When negative charge carriers (e⁻) in TeSe4 in Cc is calculated with r2SCAN + SOC (remark: The undoped crystal's own electrons and holes change the coefficient by 10 μV/K or more up to 10¹⁸ per cm³ at 600 K and up to 10¹⁹ at 900 K, and the second set's often at heavier doping and lower temperature too. Those values, of which some even have their sign reversed, hang on the gap, and on giving electrons and holes the same relaxation time. r2SCAN usually makes a gap too narrow. HSE06 gives these bands a gap of 1.09 eV), the thermopower S with 1e+18 carriers/cm³ at 900 K is 100 uV/K.
When hole carriers in ordered Na0.5Li2.5Sn2 in R3m is calculated with r2SCAN + SOC (remark: The undoped crystal's own electrons and holes change the coefficient by 10 μV/K or more up to 10²¹ per cm³ at 300 K, up to 10²¹ at 600 K and up to 10²¹ at 900 K, and the second set's often at heavier doping and lower temperature too. Those values, of which some even have their sign reversed, hang on the overlap, and on giving electrons and holes the same relaxation time. r2SCAN can close a real gap. HSE06 gives these bands no gap), the thermopower S with 1e+21 carriers/cm³ at 900 K is -18 uV/K.
When hole carriers in ZnMoO4 in C2/c is calculated with HSE06 + SOC, the thermopower S with 1e+18 carriers/cm³ at 900 K is 838 uV/K, the thermopower S with 1e+19 carriers/cm³ at 900 K is 640 uV/K, the thermopower S with 1e+20 carriers/cm³ at 900 K is 442 uV/K and the thermopower S with 1e+21 carriers/cm³ at 900 K is 250 uV/K.
When negative charge carriers (e⁻) in tetragonal PdO in P42/mmc is calculated with HSE06 + SOC, the thermopower S with 1e+18 carriers/cm³ at 900 K is -240 uV/K, the thermopower S with 1e+19 carriers/cm³ at 900 K is -471 uV/K, the thermopower S with 1e+20 carriers/cm³ at 900 K is -289 uV/K and the thermopower S with 1e+21 carriers/cm³ at 900 K is -117 uV/K.
We ran HSE06 on hole carriers in PrZn3P3 in P63/mmc and found that its thermopower S with 1e+19 carriers/cm³ at 900 K is 171 uV/K, its thermopower S with 1e+20 carriers/cm³ at 900 K is 206 uV/K and its thermopower S with 1e+21 carriers/cm³ at 900 K is 87 uV/K.
We ran HSE06 + SOC on negative charge carriers (e⁻) in Bi3SbTe6 in R-3m and found that its thermopower S with 1e+18 carriers/cm³ at 900 K is 8 uV/K and its thermopower S with 1e+19 carriers/cm³ at 900 K is -19 uV/K.
We ran HSE06 + SOC on hole carriers in LaAlTeO6 in P-31c and found that its thermopower S with 1e+18 carriers/cm³ at 900 K is 869 uV/K, its thermopower S with 1e+19 carriers/cm³ at 900 K is 671 uV/K, its thermopower S with 1e+20 carriers/cm³ at 900 K is 473 uV/K and its thermopower S with 1e+21 carriers/cm³ at 900 K is 275 uV/K.
When negative charge carriers (e⁻) in ordered GeTe0.5S0.5 in P21/m is calculated with r2SCAN + SOC (remark: The undoped crystal's own electrons and holes change the coefficient by 10 μV/K or more up to 10¹⁸ per cm³ at 600 K and up to 10¹⁹ at 900 K, and the second set's often at heavier doping and lower temperature too. Those values, of which some even have their sign reversed, hang on the gap, and on giving electrons and holes the same relaxation time. r2SCAN usually makes a gap too narrow. HSE06 gives these bands a gap of 0.83 eV), the thermopower S with 1e+18 carriers/cm³ at 900 K is 39 uV/K.
When electrons in CuAuTeSe3 in P21/m is calculated with r2SCAN + SOC (remark: The undoped crystal's own electrons and holes change the coefficient by 10 μV/K or more up to 10¹⁹ per cm³ at 300 K, up to 10²⁰ at 600 K and up to 10²⁰ at 900 K, and the second set's often at heavier doping and lower temperature too. Those values hang on the gap, and on giving electrons and holes the same relaxation time. r2SCAN usually makes a gap too narrow. HSE06 gives these bands a gap of 0.37 eV), the thermopower S with 1e+21 carriers/cm³ at 900 K is -75 uV/K.
We ran HSE06 + SOC on hole carriers in CsC2N5 in C2/c (remark: The holes are so heavy that they may hop rather than move in bands, which the calculation assumes) and found that its thermopower S with 1e+18 carriers/cm³ at 900 K is 790 uV/K, its thermopower S with 1e+19 carriers/cm³ at 900 K is 591 uV/K, its thermopower S with 1e+20 carriers/cm³ at 900 K is 392 uV/K and its thermopower S with 1e+21 carriers/cm³ at 900 K is 187 uV/K.
When hole carriers in MgV2O6 in C2/c is calculated with HSE06 + SOC, the thermopower S with 1e+18 carriers/cm³ at 900 K is 829 uV/K, the thermopower S with 1e+19 carriers/cm³ at 900 K is 631 uV/K, the thermopower S with 1e+20 carriers/cm³ at 900 K is 433 uV/K and the thermopower S with 1e+21 carriers/cm³ at 900 K is 239 uV/K.
We ran r2SCAN + SOC on hole carriers in HfP2 in Pnma (remark: The undoped crystal's own electrons and holes change the coefficient by 10 μV/K or more up to 10²¹ per cm³ at 300 K, up to 10²¹ at 600 K and up to 10²¹ at 900 K, and the second set's often at heavier doping and lower temperature too. Those values, of which some even have their sign reversed, hang on the overlap, and on giving electrons and holes the same relaxation time. r2SCAN can close a real gap. HSE06 gives these bands no gap) and found that its thermopower S with 1e+19 carriers/cm³ at 900 K is -8 uV/K and its thermopower S with 1e+21 carriers/cm³ at 900 K is 7 uV/K.
We ran HSE06 on holes in PrCuO2 in R-3m and found that its thermopower S with 1e+18 carriers/cm³ at 900 K is 862 uV/K, its thermopower S with 1e+19 carriers/cm³ at 900 K is 664 uV/K, its thermopower S with 1e+20 carriers/cm³ at 900 K is 466 uV/K and its thermopower S with 1e+21 carriers/cm³ at 900 K is 268 uV/K.
When negative charge carriers (e⁻) in Ba2La2O5 in Pnma is calculated with HSE06 + SOC, the thermopower S with 1e+21 carriers/cm³ at 900 K is -41 uV/K.
We ran r2SCAN + SOC on electrons in D023 HfAl3 in I4/mmm (remark: The undoped crystal's own electrons and holes change the coefficient by 10 μV/K or more up to 10²¹ per cm³ at 300 K, up to 10²¹ at 600 K and up to 10²¹ at 900 K, and the second set's often at heavier doping and lower temperature too. Those values, of which some even have their sign reversed, hang on the overlap, and on giving electrons and holes the same relaxation time) and found that its thermopower S with 1e+18 carriers/cm³ at 900 K is -3 uV/K, its thermopower S with 1e+19 carriers/cm³ at 900 K is -3 uV/K, its thermopower S with 1e+20 carriers/cm³ at 900 K is -3 uV/K and its thermopower S with 1e+21 carriers/cm³ at 900 K is -3 uV/K.
We ran r2SCAN + SOC on electrons in MgO in P63/mmc and found that its thermopower S with 1e+18 carriers/cm³ at 900 K is -528 uV/K, its thermopower S with 1e+19 carriers/cm³ at 900 K is -332 uV/K and its thermopower S with 1e+20 carriers/cm³ at 900 K is -147 uV/K.